Compound; Symmetry; System; Functional; Remark; Mean atomic volume [Å³ per atom]
Ti₄CN; I4̄m2; -; DFT (PBEsol); -; 13
HfSc₂SrO₆; P3̄m1; -; vdW-DF-cx; -; 14
Ga₂AgAu₂; P3̄m1; -; HSE06 hybrid DFT; doubtful: it relaxed to a cell whose proportions differ from the given one's by over 8%; 19
AgZnNO4; I-4; -; DFT (PBEsol); -; 12
NiHfTi₂; P4/mmm; -; DFT (PBEsol); -; 16
CeSnO4; P4/mmm; -; HISS; -; 12
Hg₂SeTe; R3m; under biaxial strain of +4.5% in the (112̄0) plane; DFT (PBEsol); -; 33
Ti₃S₂Se₄; P3m1; under biaxial strain of +0.5% in the (0001) plane; r²SCAN+D3(BJ); -; 21